We ran r2SCAN+rVV10 with PBEsol's Born charges and ε∞ on the 8-formula-unit SrHfO3 perovskite supercell with 1 Ga substituted for Hf and 1 F for O (lowest-energy configuration found, zero stress, space group P1, pseudocubic axes a ≤ b ≤ c, single-domain response at 0 K and constant strain) (remark: this method missed its lab check) and found that its lowest principal static permittivity is 22.6, its middle principal static permittivity is 24.8 and its highest principal static permittivity is 30.6. When perovskite SrTiO3:Ge (1 Ge_Ti per 8 f.u.) (stress-free R-3 reference state, axes apc ≤ bpc ≤ cpc, monodomain at 0 K, fixed-strain boundary conditions) is calculated with LDA (remark: the same calculation in r2SCAN+rVV10 missed its lab check; functionals disagree over twofold along one direction; functionals disagree on whether it's polar; its symmetry isn't settled; omits the quantum motion that keeps real SrTiO3 non-polar), the lowest principal static permittivity is 225, the middle principal static permittivity is 225 and the highest principal static permittivity is 303. When the perovskite phase of LaScO3 (single-domain P21/m film, (001) orientation, biaxial strain of +1%, a ≤ b in pseudocubic notation, fixed cell at 0 K) is calculated with PBEsol (remark: not checked against measurements), the lowest principal static permittivity is 29.5, the middle principal static permittivity is 34.7 and the highest principal static permittivity is 35.7. When the 8-formula-unit SrTiO3 perovskite supercell with 1 Mg substituted for Ti and 2 La for Sr (lowest-energy configuration found, zero stress, space group P1, pseudocubic axes a ≤ b ≤ c, single-domain response at 0 K and constant strain) is calculated with PBEsol (remark: the same calculation in r2SCAN+rVV10 missed its lab check; functionals disagree on how polar it is; the cell is polar, so this may be a frozen ferroelectric's response; omits the quantum motion that keeps real SrTiO3 non-polar), the lowest principal static permittivity is 97.3, the middle principal static permittivity is 132 and the highest principal static permittivity is 177. When perovskite SrZrO3 ((001) film at -1% biaxial strain, space group P21/m, pseudocubic axes a ≤ b, single domain at 0 K and fixed strain) is calculated with r2SCAN+rVV10 with PBEsol's Born charges and ε∞ (remark: not checked against measurements), the lowest principal static permittivity is 28.3, the middle principal static permittivity is 31.9 and the highest principal static permittivity is 37.2. We ran PBEsol on perovskite SrTiO3:Hf (2 Hf_Ti per 8 f.u.) (one quasi-random cell, stress-free, space group Cc, pseudocubic axes a ≤ b ≤ c, single domain at 0 K and fixed strain) (remark: the same calculation in r2SCAN+rVV10 missed its lab check; a very soft mode makes the permittivity uncertain along one axis; functionals give different space groups; the cell is polar, so this may be a frozen ferroelectric's response; omits the quantum motion that keeps real SrTiO3 non-polar) and found that its lowest principal static permittivity is 49.0, its middle principal static permittivity is 145 and its highest principal static permittivity is 249. We ran PBEsol on anatase-type TiO2 with Zr occupying 2 of the Ti sites in 8 formula units (one unstressed quasirandom P-1 supercell, prototype anatase axes ordered a ≤ b, constant-strain values for one domain at 0 K) (remark: the same calculation in r2SCAN+rVV10 missed its lab check) and found that its lowest principal static permittivity is 24.2, its middle principal static permittivity is 54.1 and its highest principal static permittivity is 88.4. We ran r2SCAN+rVV10 with PBEsol's Born charges and ε∞ on the perovskite phase of TbScO3 (monodomain Pnma crystal, T = 0 K, strain clamped at the stress-free state, pseudocubic axes with a ≤ b ≤ c) and found that its lowest principal static permittivity is 21.4, its middle principal static permittivity is 24.8 and its highest principal static permittivity is 28.6. When perovskite SrHfO3:Ba (2 Ba_Sr per 8 f.u.) (one quasi-random atomic arrangement, lattice vectors frozen at their stress-free values, symmetry P21/m, pseudo-cubic axes a, b, c from shortest to longest, one domain at 0 K) is calculated with r2SCAN+rVV10 with PBEsol's Born charges and ε∞ (remark: this method missed its lab check), the lowest principal static permittivity is 26.6, the middle principal static permittivity is 30.9 and the highest principal static permittivity is 33.8. We ran LDA on rutile-structured TiO2 with Ga-for-Ti and Cl-for-O substitutions (1 and 1, respectively, per 8-f.u. supercell) (clamped single-domain crystal at 0 K, lowest-energy atomic arrangement found, optimized at zero stress, space group Cm, referred to ideal rutile axes a ≤ b) (remark: the same calculation in r2SCAN+rVV10 missed its lab check; a very soft mode makes the permittivity uncertain along one axis; the cell is polar, so this may be a frozen ferroelectric's response; undoped rutile TiO2 comes out much too soft) and found that its lowest principal static permittivity is 41.3, its middle principal static permittivity is 102 and its highest principal static permittivity is 173. When defective SrTiO3 in the perovskite structure with 1 O vacancy and 2 Ti-site Er per 4 f.u. (0 K clamped monodomain response, lowest-energy atomic arrangement found, zero-stress geometry in Pm, axes apc ≤ bpc ≤ cpc) is calculated with PBEsol (remark: the same calculation in r2SCAN+rVV10 missed its lab check; omits the quantum motion that keeps real SrTiO3 non-polar), the lowest principal static permittivity is 17.5, the middle principal static permittivity is 20.5 and the highest principal static permittivity is 28.5. When a superlattice of alternating rutile TiO2 and SiO2 layers in the (110) orientation (1 and 3 cation planes in turn, stress-free, space group Pmc21, the ideal rutile cell's axes a ≤ b, single domain at 0 K and fixed strain) is calculated with LDA (remark: the same calculation in r2SCAN+rVV10 missed its lab check; undoped rutile TiO2 comes out much too soft), the lowest principal static permittivity is 16.2, the middle principal static permittivity is 18.7 and the highest principal static permittivity is 20.7. When TiO2:Al,H (rutile, 1 Al_Ti + 1 H_i in 8 f.u.) ((101) film commensurately strained to a IrO2 substrate, minimum-energy configuration among those examined, P1, ideal rutile crystal axes, single domain, 0 K, all strains held constant) is calculated with PBEsol (remark: the same calculation in r2SCAN+rVV10 missed its lab check; for one orientation of the dopants; the cell is polar, so this may be a frozen ferroelectric's response; undoped rutile TiO2 comes out much too soft), the lowest principal static permittivity is 80.4, the middle principal static permittivity is 168 and the highest principal static permittivity is 216. When perovskite SrTiO3:C (1 C_Ti per 8 f.u.) (stress-free, space group P1, pseudocubic axes a ≤ b ≤ c, single domain at 0 K and fixed strain) is calculated with PBEsol (remark: the same calculation in r2SCAN+rVV10 missed its lab check; the cell is polar, so this may be a frozen ferroelectric's response; omits the quantum motion that keeps real SrTiO3 non-polar), the lowest principal static permittivity is 75.1, the middle principal static permittivity is 105 and the highest principal static permittivity is 152. When Y/V co-substituted rutile TiO2 (1 Y and 1 V per 8 f.u., each replacing one Ti) (clamped single-domain crystal at 0 K, lowest-energy atomic arrangement found, optimized at zero stress, space group Cm, referred to ideal rutile axes a ≤ b) is calculated with r2SCAN+rVV10 with PBEsol's Born charges and ε∞ (remark: this method missed its lab check; functionals give different forms of the rutile cell; the cell is polar, so this may be a frozen ferroelectric's response; undoped rutile TiO2 comes out much too soft), the lowest principal static permittivity is 22.4, the middle principal static permittivity is 76.3 and the highest principal static permittivity is 89.2. We ran LDA on the perovskite phase of CaZrO3 (monodomain Pnma crystal, T = 0 K, strain clamped at the stress-free state, pseudocubic axes with a ≤ b ≤ c) and found that its lowest principal static permittivity is 27.8, its middle principal static permittivity is 28.4 and its highest principal static permittivity is 52.5. When (Pb, Ta) co-doped anatase TiO2 (1 Pb_Ti + 2 Ta_Ti in 8 f.u.) (minimum-energy configuration among those examined, no residual stress, sp. gr. P2, anatase parent-cell axes (a ≤ b), monodomain at constant strain and 0 K) is calculated with PBEsol (remark: the same calculation in r2SCAN+rVV10 missed its lab check; functionals disagree on how polar it is), the lowest principal static permittivity is 23.4, the middle principal static permittivity is 39.0 and the highest principal static permittivity is 49.7. We ran PBEsol on Mg/Nb-substituted SrTiO3 in the perovskite structure (1 Ti-site Mg and 2 Ti-site Nb per 8 f.u.) (lowest-energy configuration found, zero stress, space group P1, pseudocubic axes a ≤ b ≤ c, single-domain response at 0 K and constant strain) (remark: the same calculation in r2SCAN+rVV10 missed its lab check; a very soft mode makes the permittivity uncertain along one axis; functionals disagree over twofold along one direction; the cell is polar, so this may be a frozen ferroelectric's response; its symmetry isn't settled; omits the quantum motion that keeps real SrTiO3 non-polar) and found that its lowest principal static permittivity is 90.0, its middle principal static permittivity is 290 and its highest principal static permittivity is 570. We ran LDA on anatase-type TiO2 with Sn occupying 6 of the Ti sites in 8 formula units (one unstressed quasirandom C2/m supercell, prototype anatase axes ordered a ≤ b, constant-strain values for one domain at 0 K) (remark: the same calculation in r2SCAN+rVV10 missed its lab check) and found that its lowest principal static permittivity is 10.5, its middle principal static permittivity is 13.7 and its highest principal static permittivity is 14.7. When perovskite SrTiO3:Ca (4 Ca_Sr per 8 f.u.) (one quasi-random cell, (001) film at +2% biaxial strain, space group Pm, pseudocubic axes a ≤ b, single domain at 0 K and fixed strain) is calculated with LDA (remark: the same calculation in r2SCAN+rVV10 missed its lab check; the perovskite cell's tilts and polarity may come from its cation order; for one orientation of the dopants; the cell is polar, so this may be a frozen ferroelectric's response; omits the quantum motion that keeps real SrTiO3 non-polar), the lowest principal static permittivity is 31.1, the middle principal static permittivity is 60.7 and the highest principal static permittivity is 98.2. We ran LDA on rutile TiO2 with 1 Mg for Ti and 1 O vacancy in 8 formula units (lowest arrangement found, (110) film clamped to the lattice of IrO2, space group P1, the ideal rutile cell's axes a ≤ b, single domain at 0 K and fixed strain) (remark: the same calculation in r2SCAN+rVV10 missed its lab check; functionals disagree on whether it's polar; for one orientation of the dopants; the cell is polar, so this may be a frozen ferroelectric's response; undoped rutile TiO2 comes out much too soft) and found that its lowest principal static permittivity is 50.3, its middle principal static permittivity is 63.3 and its highest principal static permittivity is 97.2. When a (110) superlattice of rutile TiO2 and ZrO2 (2 and 2 cation planes in turn, stress-free, space group P-1, the ideal rutile cell's axes a ≤ b, single domain at 0 K and fixed strain) is calculated with PBEsol (remark: the same calculation in r2SCAN+rVV10 missed its lab check; undoped rutile TiO2 comes out much too soft), the lowest principal static permittivity is 26.5, the middle principal static permittivity is 55.4 and the highest principal static permittivity is 86.5. We ran r2SCAN+rVV10 with PBEsol's Born charges and ε∞ on defective SrTiO3 in the perovskite structure with 1 O vacancy and 1 Ti-site Ca per 8 f.u. (lowest-energy configuration found, zero stress, space group P1, pseudocubic axes a ≤ b ≤ c, single-domain response at 0 K and constant strain) (remark: this method missed its lab check; a very soft mode makes the permittivity uncertain along one axis; the cell is polar, so this may be a frozen ferroelectric's response; omits the quantum motion that keeps real SrTiO3 non-polar) and found that its lowest principal static permittivity is 60.8, its middle principal static permittivity is 79.3 and its highest principal static permittivity is 140. We ran PBEsol on rutile TiO2 with 2 Te for Ti in 8 formula units (one quasi-random cell, stress-free, space group Cm, the ideal rutile cell's axes a ≤ b, single domain at 0 K and fixed strain) (remark: the same calculation in r2SCAN+rVV10 missed its lab check; a very soft mode makes the permittivity uncertain along one axis; the cell is polar, so this may be a frozen ferroelectric's response; undoped rutile TiO2 comes out much too soft) and found that its lowest principal static permittivity is 93.0, its middle principal static permittivity is 252 and its highest principal static permittivity is 445.